According to RPBE//rev-vdW-DF2, the reaction CH3NCH2* → CH3NCH* + H* on N/Ti-terminated TiN(100) has an activation barrier relative to the adsorbed reactant of 1.29 eV and a transition-state energy relative to the gas-phase reactant of 1.02 eV.

At the harmonic transition-state theory on RPBE//rev-vdW-DF2 level, the elementary step Si3H8* + F* → SiH3SiH2SiH2* + HF* on C49-phase TiSi2(021) with Si termination (axis order a < c < b) (remark: an adsorbate has partly split; the surface itself rearranges; a lower path, on which other bonds change too, may exist; a much lower path may exist) shows a log10(k_f/s⁻¹) at 200 °C, per site at unit coverages of -10.7, a log10(k_f/s⁻¹) at 300 °C, per site at unit coverages of -6.5 and a log10(k_f/s⁻¹) at 400 °C, per site at unit coverages of -3.5.

According to DFT-LDA, B1-phase AlN with Sc occupying 41.7% of cation sites (fully relaxed Al28Sc20N48 supercell, one special quasi-random structure) (remark: the same calculation in r2SCAN+rVV10 missed its lab check) has an energy above the wurtzite phase of -51.7 meV per formula unit.

At the optB88-vdW//rev-vdW-DF2 level, the reaction Ru(EtCp)* + O* → Ru(cyclo[C(CHCH3)CHCHCHCH])* + OH* on Ru(0001) (remark: this method puts whole depositions too far uphill) shows a reaction energy for separately adsorbed reactants and products of 0.78 eV.

At the HISS level, H interstitial defect in a low-density amorphous InGaZnO4 network (5.24 g cm⁻³) (E_F = E_CBM, μ = ½E(H2)) (remark: a learned potential made the glass; not checked against measurements; some of its traps are shallow in r2SCAN, and may ionise in a larger cell) shows a σ(E_f) over sites, q = -1 of 0.45 eV.

At the r2SCAN+rVV10 level, Ag/1H-WSe2 free-standing monolayer with a four-Se vacancy cluster made of two adjacent empty columns (one Ag atom) (remark: not checked against measurements) shows an out-of-plane migration barrier through the layer from the landing site of 2.00 eV.

At the PBE0-D3(BJ) on r2SCAN+rVV10 geometries level, the reaction Si-CH3 + HF → Si-F + CH4 of one molecule with one Si-CH3 bond in hydrogenated amorphous silicon carbide (SiC:H) with 42% H (modelled as Si40C44H60) (at one 1.88 Å bond picked for a low transition state, with the attacked Si bonded to 2 C and 2 Si, and the leaving C to 3 H and 1 Si at angles of 108°, 109° and 114° to the bond) (remark: not checked against measurements; the glass is a bond-switching model) shows a pre-reactive complex energy relative to the separated reactants (free molecule and empty glass) of -0.18 eV.

According to r2SCAN+rVV10, an unsupported (001) nanosheet comprising 8 cationic layers of orthorhombic Pca21-HfO2 (polarization along c, 1 F⁻ adsorbed on the positive surface and 1 O replaced by F on the negative surface per 26 Å² cell) (remark: not checked against measurements) has a relaxation of the metal-layer spacing d_1,2 compared with the bulk crystal (first layer on the positive side of the polarization) of -5.4 %, a relaxation of the metal-layer spacing d_2,3 compared with the bulk crystal (first layer on the positive side of the polarization) of -0.8 %, a relaxation of the metal-layer spacing d_3,4 compared with the bulk crystal (first layer on the positive side of the polarization) of -0.5 %, a relaxation of the metal-layer spacing d_4,5 compared with the bulk crystal (first layer on the positive side of the polarization) of -0.2 %, a relaxation of the metal-layer spacing d_5,6 compared with the bulk crystal (first layer on the positive side of the polarization) of -0.2 % and a relaxation of the metal-layer spacing d_6,7 compared with the bulk crystal (first layer on the positive side of the polarization) of 0.5 %.

At the GGA-PBEsol level, Lu-doped wurtzite GaN with Lu on 8.33% of cation sites (biaxially strained (+3%) (0001) film, single Ga44Lu4N48 SQS, coherent polarization reversal through the layered hexagonal phase) (remark: not checked against measurements) shows a barrier height for polarization switching of 354.2 meV per formula unit, an energy of the polarization-reversed state with respect to the starting state, for a fixed dopant arrangement of 0.1 meV per formula unit and a switched charge density along c divided by two (P_s) of 116.7 μC/cm².

According to r2SCAN on r2SCAN+rVV10 geometries, the reaction Si-O + HCl → Si-Cl + H-O of one molecule with one Si-O bond in porous organosilicate glass (SiCOH) with a CH3:Si ratio of 2:3 (Si27C18O45H54 model) (a single typical 1.62 Å bond between the attacked Si (bound to 3 O, 1 C) and the leaving O (bound to 2 Si, bond angle 150°)) (remark: not checked against measurements; the glass is a bond-switching model) has a pre-reactive complex energy relative to the separated reactants (free molecule and empty glass) of -0.24 eV.

At the r2SCAN+rVV10 level, the 180° domain wall on (31-40) in wurtzite GaN (an IDB* with a kink every 3½ cells, whose step moves those kinks, at +5% biaxial strain across the polar axis) (remark: not checked against measurements; small changes of the gap are unreliable) shows a theoretical band gap (of a single domain, on the supercell's k-mesh) of 1.70 eV, a theoretical band gap (with the walls, on the supercell's k-mesh) of 1.67 eV, a VBM shift relative to a single domain of 0.03 eV and a conduction band edge relative to a single domain's of 0.00 eV.

At the PW6B95-D3(BJ)//ωB97X-D3(BJ) level, the reaction SiH2Cl2(g) + Si2H6(g) → SiH3SiHCl2(g) + SiH4(g) (remark: not checked against measurements) shows an enthalpy of activation at 298 K (singlet pathway, from separated reactants) of 227.9 kJ mol⁻¹.